First-principles data

At the GGA-PBEsol level, orthorhombic K$_{2}$PtSSe (Pmmm) (superlattice period 1 + 1) shows a hole effective mass (harmonic mean over directions) of 1.318 mₑ.
According to MS2, monoclinic Al$_{3}$As$_{2}$Ga$_{3}$P$_{4}$ (Cm) (superlattice period 2 + 2) has a hole effective mass (harmonic mean over directions) of 0.291 mₑ.
According to r²SCAN, Sn2Pb2SSe3 (Pm) (2 + 2 superlattice) has a hole effective mass (harmonic mean over directions) of 0.189 mₑ.
According to GGA-PBEsol, CsMgBr3 (No. 194) has a hole effective mass (harmonic mean over directions) of 1.259 mₑ.
At the r²SCAN level, rhombohedral Br$_{3}$Cl$_{3}$Cs$_{2}$Sn (R3m) (superlattice period 1 + 1) (remark: doubtful) shows a hole effective mass (harmonic mean over directions) of 1.255 mₑ.
At the GGA-PBEsol level, 2H-CuGaO2 (P63/mmc) (remark: doubtful) shows a hole effective mass (harmonic mean over directions) of 3.482 mₑ.
At the GFN1-xTB (tight binding) level, trigonal MoSSe$_{3}$W (P3m1) (superlattice period 1 + 1) shows a hole effective mass (harmonic mean over directions) of 0.704 mₑ.
According to PBEsol+D3(BJ), monoclinic BrCl$_{2}$IK$_{4}$ (P2/m) (superlattice period 1 + 1) (remark: doubtful) has a hole effective mass (harmonic mean over directions) of 1.232 mₑ.
According to GGA-PBEsol, orthorhombic CuGaSSe (I2$_{1}$2$_{1}$2$_{1}$) (superlattice period 3 + 3) (remark: doubtful: the gap is so narrow that the bands may be inverted) has a hole effective mass (harmonic mean over directions) of 0.142 mₑ.
At the optB88-vdW level, SiGeTeS3 (P2) (2 + 2 superlattice) (remark: doubtful) shows a hole effective mass (harmonic mean over directions) of 1.740 mₑ.
According to LDA, trigonal cesium potassium tin phosphide CsKSn$_{2}$P$_{2}$ (P3m1) (superlattice period 2 + 2) has a hole effective mass (harmonic mean over directions) of 0.300 mₑ.
According to PW91, cubic Cl$_{6}$K$_{2}$Te (Fm$\bar{3}$m) has a hole effective mass (harmonic mean over directions) of 1.532 mₑ.